{"compound": "Nb4ZnSnC2", "space_group": "P-6m2", "system": "Cd substituting for Zn, 1 in 4", "method": "DFT (LDA)", "remark": "doubtful: it includes the strain energy of another functional's geometry", "ΔE_sub [eV]": 0.04}
{"compound": "Al2In2NP3", "space_group": "Pmm2", "system": "P-site As (AsP) (site 1 of 2), 1 in every 12 substituted", "method": "DFT (r2SCAN)", "ΔE_sub [eV]": 0.25}
{"compound": "NbSe2IBr", "space_group": "P-1", "system": "I-site Te (TeI), 1 in every 6 substituted", "method": "DFT (LDA)", "remark": "doubtful: it includes the strain energy of another functional's geometry", "ΔE_sub [eV]": 1.57}
{"compound": "ordered Hf0.8Zr0.2Se1.2Te0.8", "space_group": "P3m1", "system": "Te-site As (AsTe) (site 2 of 4), 1 in every 12 substituted", "method": "PET-OMat-S (machine-learned potential)", "remark": "doubtful: it includes the strain energy of another functional's geometry", "ΔE_sub [eV]": 0.98}
{"compound": "Sc6GeS5", "space_group": "C2/m", "system": "S-site Se (SeS) (site 3 of 3), 1 in every 20 substituted", "method": "BEEF-vdW", "remark": "doubtful: it includes the strain energy of another functional's geometry", "ΔE_sub [eV]": 0.70}
{"compound": "Zn5FeSc6", "space_group": "C2/m", "system": "Sc-site Y (YSc) (next to 1 Fe, 6 Sc and 7 Zn), 1 in every 12 substituted", "method": "WC", "remark": "doubtful: it includes the strain energy of another functional's geometry", "ΔE_sub [eV]": 0.28}
{"compound": "FeScSi", "space_group": "P4/nmm", "system": "Fe-site Os (OsFe), 1 in every 8 substituted", "method": "DFT (r2SCAN)", "ΔE_sub [eV]": -0.41}
{"compound": "ThCs2I6", "space_group": "P-3m1", "system": "I-site Br (BrI), 1 in every 18 substituted", "method": "hybrid DFT (HSE06)", "ΔE_sub [eV]": -0.57}
{"compound": "alpha-Li2IrO3", "space_group": "C2/m", "system": "Hf substituting for Ir, 1 in 6", "method": "hybrid DFT (HSE06)", "remark": "doubtful: it includes the strain energy of another functional's geometry", "ΔE_sub [eV]": -8.04}
{"compound": "Ag2CuAl4", "space_group": "R3m", "system": "In substituting for Al (next to 3 Ag, 6 Al and 3 Cu), 1 in 16", "method": "DFT-PBEsol", "ΔE_sub [eV]": 0.52}
{"compound": "Heusler AlRu2Nb", "system": "Nb-site Mn (MnNb), 1 in every 8 substituted", "method": "OFR2", "remark": "doubtful: it includes the strain energy of another functional's geometry", "ΔE_sub [eV]": 0.95}
{"compound": "D019 Ti3Sn", "space_group": "P63/mmc", "system": "Ir substituting for Sn, 1 in 6", "method": "hybrid DFT (HSE06)", "ΔE_sub [eV]": -0.05}
{"compound": "GaPO2S2", "space_group": "P1", "system": "S-site Te (TeS) (site 1 of 2), 1 in every 12 substituted", "method": "optB86b-vdW", "remark": "doubtful: it includes the strain energy of another functional's geometry", "ΔE_sub [eV]": 1.28}
{"compound": "ordered AlP0.2Sb0.8", "space_group": "Cm", "system": "P-site S (SP), 1 in every 5 substituted", "method": "hybrid DFT (HSE06)", "remark": "doubtful: it includes the strain energy of another functional's geometry", "ΔE_sub [eV]": 0.54}
{"compound": "2H-tungsten ditelluride", "system": "W-site Na (NaW), 1 in every 8 substituted", "method": "PET-MAD-S 1.6 (machine-learned potential)", "remark": "doubtful: it includes the strain energy of another functional's geometry", "ΔE_sub [eV]": 0.83}
{"compound": "rock salt barium oxide", "system": "Ba-site Cs (CsBa), 1 in every 27 substituted", "method": "PET-OMat-S (machine-learned potential)", "ΔE_sub [eV]": 2.93}